According to DFT-PBEsol, the (100) facet of monoclinic In6PSb5 (C2) (13.6 Å slab) has a surface energy of 0.44 J/m².
At the DFT (LDA) level, the (110) facet of tetragonal Co4AgAl5 (P4/mmm) (4.0 Å slab) (remark: doubtful: it includes the strain energy of another functional's geometry) shows a surface energy of 2.32 J/m².
At the DFT (r2SCAN) level, the (001) facet of monoclinic La2CrO6 (C2/c) (4.0 Å slab) shows a surface energy of 0.78 J/m².
At the hybrid DFT (HSE06) level, the (010) facet of orthorhombic Sr2GdO4 (Pbam) (10.0 Å slab) (remark: doubtful: it includes the strain energy of another functional's geometry) shows a surface energy of 0.91 J/m².
At the MACE-MPA-0 (machine-learned potential) level, the (100) surface of HgZn4STe4 (Imm2) (8.5 Å film) shows a surface energy of 0.17 J/m².
At the hybrid DFT (HSE06) level, the (001) facet of tetragonal IrPt8 (I4/mmm) (3.9 Å slab) (remark: doubtful: it includes the strain energy of another functional's geometry) shows a surface energy of 2.04 J/m².
According to DFT-PBEsol, the (100) surface of MgLaRhSi2 (I-4m2) (4.1 Å film) has a surface energy of 1.33 J/m².
At the vdW-DF-cx level, the (100) facet of tetragonal Ru3CoAl4 (I4/mmm) (10.4 Å slab) (remark: doubtful: it includes the strain energy of another functional's geometry) shows a surface energy of 2.79 J/m².
According to HISS, the (010) facet of orthorhombic Zr2TiIr2In3 (Amm2) (12.9 Å slab) (remark: doubtful: it includes the strain energy of another functional's geometry) has a surface energy of 2.06 J/m².
At the HSE12s level, the (110) facet of monoclinic Ag3Zn2F8 (C2/m) (11.1 Å slab) (remark: doubtful: it includes the strain energy of another functional's geometry) shows a surface energy of 0.07 J/m².
According to PET-OMAD-S+D3(BJ) (machine-learned potential), the (010) facet of orthorhombic K2CuNbSe4 (Fddd) (6.7 Å slab) has a surface energy of 0.44 J/m².
At the r²SCAN+SOC level, the (110) facet of cubic ScZrRuIr (F-43m) (9.1 Å slab) shows a surface energy of 2.20 J/m².
At the DFT-PBEsol level, the (100) facet of tetragonal Ta2NbSi2 (P4/mbm) (6.7 Å slab) shows a surface energy of 2.77 J/m².
At the vdW-DF2 level, the (0001) facet of rhombohedral V4Mo (R-3m) (4.3 Å slab) (remark: doubtful: it includes the strain energy of another functional's geometry) shows a surface energy of 2.65 J/m².
According to hybrid DFT (HSE06), the (010) surface of ZrNb2C3 (Immm) (4.5 Å film) (remark: doubtful: it includes the strain energy of another functional's geometry) has a surface energy of 1.76 J/m².
According to r²SCAN+D3(BJ)-ATM, the (11-20) surface of Ba2PtGa (R3m) (9.0 Å film) has a surface energy of 0.57 J/m².